When tungsten dioxydibromide (WO2Br2) (Fmm2) is calculated with r2SCAN+D4, the atomic volume is 22.5 Å^3/atom. When RbPd2Se3 (R-3m) is calculated with optB86b-vdW, the atomic volume is 26.2 Å^3/atom. When lithium hexafluorosilicate (Li2SiF6) (R3) is calculated with r2SCAN, the atomic volume is 9.9 Å^3/atom. We ran r2SCAN on BiBrLi2Se2 (R3m) and found that its E_f is -1.12 eV/atom. We ran r2SCAN+rVV10 on Hf2BBi (P-6m2) and found that its atomic volume is 19.6 Å^3/atom. When NiPV (Pnma) is calculated with r2SCAN, the E_f is -0.82 eV/atom. When barium hexaselenohypodiphosphate (Ba2P2Se6) (P21/c) is calculated with r2SCAN+rVV10, the theoretical band gap E_g is 2.54 eV. We ran HSE06 on Br6CdSn2 (C2/m) and found that its theoretical direct gap E_g^dir is 3.49 eV.